First-principles data

RPBE//rev-vdW-DF2 run on Cl transfer from adsorbed Al(CH3CH(CH2)CH3)3Cl to the Al-terminated NiAl(100) surface to leave adsorbed Al(CH3CH(CH2)CH3)3 (remark: no saddle was found on the path) finished: Ea along the proposed path (from the adsorbed reactant) = 0.21 eV
r2SCAN+rVV10//rev-vdW-DF2 run on reaction Al(Me-amd)(C2H5)2* → Al(Me-amd)(C2H5)* + C2H5* on Al/Cu-terminated η2-CuAl(001) (axes b < c < a), Me-amd: N,N'-dimethylacetamidinate (remark: the same calculation in rev-vdW-DF2 missed its lab check; no saddle was found on the path) finished: Ea along the proposed path (from the adsorbed reactant) = 0.17 eV, highest energy on the proposed pathway, relative to the vapour-phase reactant = -1.80 eV
rev-vdW-DF2 run on reaction Al(CH3CH(CH2)CH3)3* → Al(CH3CH(CH2)CH3)2* + CH3CH(CH2)CH3* on Al/Sc-terminated Al3Sc(111) precovered with 10.3 Sc per nm², simulation cell of 2.03 nm² in the surface plane (remark: this method missed its lab check on clean surfaces' barriers; the surface itself rearranges; no saddle was found on the path) finished: Ea along the proposed path (from the adsorbed reactant) = 0.33 eV, highest energy on the proposed pathway, relative to the vapour-phase reactant = -2.88 eV, coverage-induced shift of the proposed path's energy maximum (vs. clean surface, gas-phase reference) = -1.57 eV
rev-vdW-DF2 run on bond scission in adsorbed SiClI yielding SiI* + Cl* on the Si/Ti-terminated (131) plane of the C54 polymorph of TiSi2 (Miller indices for a < b < c) (remark: this method missed its lab check; no saddle was found on the path) finished: Ea along the proposed path (from the adsorbed reactant) = 0.00 eV
RPBE//rev-vdW-DF2 run on elementary step HCOOH* → CHOH* + O* on CO-covered Mo(110) with 7.1 preadsorbed CO per nm², simulation cell of 1.12 nm² in the surface plane (remark: the barrier may be far too high, as the top wasn't joined to the reactant; no saddle, as the path falls straight to the products; the top lies below the separated reactants or products) finished: Ea along the proposed path (from the adsorbed reactant) = -0.01 eV, ΔE from the separately adsorbed products to the top of the proposed path = 0.84 eV
optB88-vdW//rev-vdW-DF2 run on dissociation of adsorbed Al(CH3)2Cl into adsorbed Al(CH3)Cl and CH3 on the Al/Ir-terminated IrAl(110) surface bearing 2.9 CH2CHCH2 per nm², simulation cell of 1.02 nm² in the surface plane (remark: the same calculation in rev-vdW-DF2 missed its lab check on clean surfaces' barriers; no saddle, and the path may rise further) finished: Ea along the proposed path (from the adsorbed reactant) = 0.34 eV, highest energy on the proposed pathway, relative to the vapour-phase reactant = -1.39 eV
optB88-vdW//rev-vdW-DF2 run on the reaction SiH(CH3)3* → Si(CH3)3* + H* on Ru(0001) precovered with 2.5 acac per nm², 1.59 nm² cell, acac: acetylacetonate (remark: the same calculation in rev-vdW-DF2 missed its lab check on clean surfaces' barriers; the barrier may be far too high, as the top wasn't joined to the reactant; no saddle, as the path falls straight to the products) finished: Ea along the proposed path (from the adsorbed reactant) = 0.30 eV
r2SCAN+rVV10//rev-vdW-DF2 run on reaction Ni(CH2CHCH2)2* → Ni(CH2CHCH2)* + CH2CHCH2* on Ni-terminated δ-Ni2Si(100) (axes b < a < c) precovered with 22.9 Ni per nm², simulation cell of 1.05 nm² in the surface plane (remark: the same calculation in rev-vdW-DF2 missed its lab check on clean surfaces' barriers; may include the slab's own magnetism; close to its periodic image, so may depend on the cell's size; an adsorbed state may be short-lived; no saddle, as the path falls straight to the products) finished: Ea along the proposed path (from the adsorbed reactant) = 0.08 eV
RPBE//rev-vdW-DF2 run on the reaction Ru(C6H6)(chd)* → Ru(C6H6)* + chd* on Al-terminated RuAl(100) precovered with 1.2 chd per nm², 1.61 nm² cell, chd: 1,3-cyclohexadiene (remark: no saddle, and the path may rise further; the reactant is unbound in this method, so this means little) finished: Ea along the proposed path (from the adsorbed reactant) = 3.99 eV
RPBE//rev-vdW-DF2 run on reaction Rh(CH2CHCHCH2)(Cp)* → Rh(Cp)* + CH2CHCHCH2* on Rh(111) precovered with 12.7 H per nm², simulation cell of 1.57 nm² in the surface plane (remark: an adsorbate's ring lies on the surface, and has nearly left its metal; an adsorbed state may be short-lived; no saddle was found on the path; the reactant is unbound in this method, so this means little) finished: Ea along the proposed path (from the adsorbed reactant) = 1.19 eV
RPBE//rev-vdW-DF2 run on reaction Ni(tmeda)Cl2* → NiCl2* + tmeda* on Al-terminated Ni2Al3(10-11), tmeda: tetramethylethylenediamine (remark: may be bound too weakly, as this method favours another spin; it probably has a faster way to split; no saddle, and the path may rise further) finished: Ea along the proposed path (from the adsorbed reactant) = 0.24 eV, highest energy on the proposed pathway, relative to the vapour-phase reactant = -2.85 eV
RPBE//rev-vdW-DF2 run on reaction SiH3N(CH3)2* → N(CH3)2* + SiH3* on Si-terminated NbSi2(10-12) precovered with 3.9 N(CH3)2 per nm², simulation cell of 1.53 nm² in the surface plane (remark: an adsorbed state may be short-lived; the layer rearranges into a higher form than its reference, and a lower one may exist; the barrier may be far too high, as the top wasn't joined to the reactant; a lower path, on which other bonds change too, may exist; no saddle, as the path falls straight to the products; the reactant is unbound in this method, so this means little) finished: Ea along the proposed path (from the adsorbed reactant) = 2.33 eV
optB88-vdW//rev-vdW-DF2 run on the reaction Ni(CH3NC(CH3)NCH2)* → Ni* + CH3NC(CH3)NCH2* on Ni/Si-terminated NiSi(010) (axes b < a < c) (remark: the same calculation in rev-vdW-DF2 missed its lab check; the barrier may be far too high, as the top wasn't joined to the reactant; no saddle, as the path falls straight to the products) finished: Ea along the proposed path (from the adsorbed reactant) = 0.36 eV
r2SCAN+rVV10//rev-vdW-DF2 run on the reaction SiH2I2* → SiHI2* + H* on Si-terminated tetragonal WSi2(112) precovered with 8.0 Cl per nm², 1.24 nm² cell (remark: the same calculation in rev-vdW-DF2 missed its lab check on clean surfaces' barriers; the surface itself rearranges; the layer rearranges into a lower form than its reference; the layer has a lower arrangement that the search missed; counts from the reactant's rearranged layer; the top may be too high, as its layer is in a higher form than the reactant's; may include a further rebuilding of the surface; no saddle was found on the path) finished: Ea along the proposed path (from the adsorbed reactant) = 1.52 eV, ΔE from the separately adsorbed products to the top of the proposed path = 0.91 eV
RPBE//rev-vdW-DF2 run on elementary step Al(CH3)2Cl* → Al(CH3)2* + Cl* on CoAl(110) (Al/Co termination, CH2CHCH2 precoverage 3.3 nm⁻²), simulation cell of 0.91 nm² in the surface plane (remark: the barrier may be too high, as the path starts above the reactants' lowest state; the layer rearranges into a higher form than its reference, and a lower one may exist; no saddle, and the path may rise further; the reactant is unbound in this method, so this means little) finished: Ea along the proposed path (from the adsorbed reactant) = 0.54 eV
r2SCAN+rVV10//rev-vdW-DF2 run on the reaction Si2H6* → 2 SiH3* on Si-terminated CoSi2(111) precovered with 9.9 Cl per nm², 1.12 nm² cell (remark: the same calculation in rev-vdW-DF2 missed its lab check on clean surfaces' barriers; the surface itself rearranges; the layer has a lower arrangement that the search missed; the layer rearranges into a higher form than its reference, and a lower one may exist; may include a further rebuilding of the surface; no saddle, and the path may rise further) finished: Ea along the proposed path (from the adsorbed reactant) = 4.45 eV
optB88-vdW//rev-vdW-DF2 run on the reaction ZnCl2* → ZnCl* + Cl* on W(110) (remark: the same calculation in rev-vdW-DF2 missed its lab check; no saddle was found on the path) finished: Ea along the proposed path (from the adsorbed reactant) = 0.00 eV
r2SCAN+rVV10//rev-vdW-DF2 run on dissociation of adsorbed Ta(CH3)3(NH)Cl2 to adsorbed Ta(CH3)3Cl2 and NH on N-terminated ε-TaN(10-11) (remark: the same calculation in rev-vdW-DF2 missed its lab check; no saddle, and the path may rise further) finished: Ea along the proposed path (from the adsorbed reactant) = 2.05 eV
optB88-vdW//rev-vdW-DF2 run on elementary step Co(CH2CHCH2)(CO)3* → Co(CH2CHCH2)(CO)2* + CO* over the Co/Si termination of CoSi(100) after deposition of 20.5 Co atoms per nm², simulation cell of 1.56 nm² in the surface plane (remark: the same calculation in rev-vdW-DF2 missed its lab check on clean surfaces' barriers; an adsorbed state may be short-lived; it may split as it lands; the barrier may be far too high, as the top wasn't joined to the reactant; no saddle, as the path falls straight to the products) finished: Ea along the proposed path (from the adsorbed reactant) = 0.34 eV
RPBE//rev-vdW-DF2 run on AlCl3* → AlCl2* + Cl* over Al-terminated Al3Ti(110) in the presence of 3.6 CH3CH(CH3)O per nm², simulation cell of 1.4 nm² in the surface plane (remark: the layer rearranges into a higher form than its reference, and a lower one may exist; an adsorbed state may be short-lived; no saddle was found on the path; the reactant is unbound in this method, so this means little; the top lies below the separated reactants or products) finished: Ea along the proposed path (from the adsorbed reactant) = -0.03 eV
RPBE//rev-vdW-DF2 run on the reaction SiC(CH3)(NCH3)2* → Me-amd* + Si* on Co(0001), Me-amd: N,N'-dimethylacetamidinate (remark: no saddle was found on the path; the top lies below the separated reactants or products) finished: Ea along the proposed path (from the adsorbed reactant) = -0.01 eV
rev-vdW-DF2 run on reaction Ni(CH3N(CH3)CH2C(CH3)O)(dmap)* → Ni(dmap)* + CH3N(CH3)CH2C(CH3)O* on Ni(111), dmap: 1-dimethylamino-2-propoxide (remark: this method missed its lab check; no saddle was found on the path) finished: Ea along the proposed path (from the adsorbed reactant) = 0.61 eV
r2SCAN+rVV10//rev-vdW-DF2 run on the reaction Cu(P(CH3)3)(Cp)* → Cu(P(CH3)3)* + (Cp)* on Cu(111) (remark: the same calculation in rev-vdW-DF2 missed its lab check; no saddle, as the path falls straight to the products; the top lies below the separated reactants or products) finished: Ea along the proposed path (from the adsorbed reactant) = -0.02 eV, highest energy on the proposed pathway, relative to the vapour-phase reactant = -2.19 eV
RPBE//rev-vdW-DF2 run on SiI2CH3(ads) → SiICH3(ads) + I(ads) on Ti5Si3(0001) with mixed Si/Ti termination (remark: the program warned about an electronic state; no saddle was found on the path) finished: Ea along the proposed path (from the adsorbed reactant) = 0.59 eV